HfZrSnS6 [R-3] was studied in r²SCAN+rVV10, where its calculated band-gap energy equals 0.75 eV.

Within r²SCAN, AlSe [Fm-3m] (fixed InSe cell) is found to have a mean nearest-neighbor separation of 2.931 Å and a ⟨d⟩ from the Al site to its 6 NNs of 2.931 Å.

Within HSE06, NiAl2S4 [C2/m] is found to have a maximum spin magnetic moment on a single atom of 1.455 μ_B.

Within rVV10, C4H5BrClN3 [P-1] (at a pressure of 0.5 GPa) (remark: without LO-TO splitting) is found to have a highest Γ-point phonon frequency of 3394 cm-1.